Simulation summary

GaPt3Fe (C2/c, No. 15); PBEsol+DMFT; long-time d-shell moment in the paramagnet (maximum over sites) 2.799 Bohr magnetons; largest unscreened (instantaneous) d-shell local moment 2.951 Bohr magnetons
ordered PbS0.625Se0.375 (Pm, No. 6), neutral vacant Pb site (site 1 of 8), 32-atom supercell, referenced to the pure elements; DFT (LDA) (remark: doubtful: it includes the strain energy of another functional's geometry); ΔEf 2.56 eV
ordered AlAs0.25Sb0.75 (I-42m, No. 121), neutral vacant As site, cell size N_atoms = 32; DFT (r2SCAN); average outward relaxation of the first-neighbor shell around the defect -0.127 Å; maximum displacement of a host atom from its unrelaxed position 0.851 Å
HfFe2B2 (I4/mmm), neutral Fe vacancy, 40-atom cell, from the pure elements; PET-OMat-S (machine-learned potential); ΔEf 1.89 eV
tetragonal YC2, Hf-on-Y substitution, 1 out of 8; hybrid DFT (HSE06); ΔE_sub 1.15 eV
AlPd2Y2(101) (P4/mbm, No. 127), 11.7 Å thick film; optB88-vdW; computed Eg 0.00 eV
L12 Pt3In (Pm-3m), (111) surface, 6.9 Å film; r2SCAN+D3(BJ)+SOC; density of states within about 0.2 eV of the Fermi energy 0.768 states/eV per atom
Ruddlesden-Popper Ni2K3F7; MVS (remark: not the ground state); largest local magnetic moment (spin contribution) 1.809 Bohr magnetons
Nb4Pd8TlInGa2 (Fmmm); hybrid DFT (HSE06); computed Eg 0.00 eV
Be8HfZr3 (Fmmm); optB86b-vdW; density of states within about 0.4 eV of the Fermi energy 0.680 states/eV per atom
Sc2Te3(010) (P21/m, No. 11), 4.1 Å thick film; hybrid DFT (HSE06); surface energy per unit area 0.37 J/m²
Cd2OSe(100) (Pnma, No. 62), 6.0 Å thick film; HSE03; computed Eg 1.11 eV
TiLiNaTeO6 (R3, No. 146); PBE0; computed Eg 5.38 eV
InCuSeS (Cc, No. 9); DFT (LDA); bulk modulus B 75 GPa
InRu4ScHf2 (P2/m, No. 10); PET-OMat-S (machine-learned potential); Voigt–Reuss–Hill shear modulus 81.44 GPa; VRH-averaged elastic modulus E 211.1 GPa; highest Gamma-point phonon wavenumber of the calculated cell 247.7 cm⁻¹; mixing energy relative to Hf3Ru4In and Sc3Ru4In in the R-3m structure -13.07 meV/atom; Poisson's ratio (Voigt–Reuss–Hill average) 0.296; longitudinal wave speed cL in a polycrystal 4.970 km s⁻¹
Y4Pt4GaSn5 (P1); DFT-PBEsol; E_f -0.88 eV/atom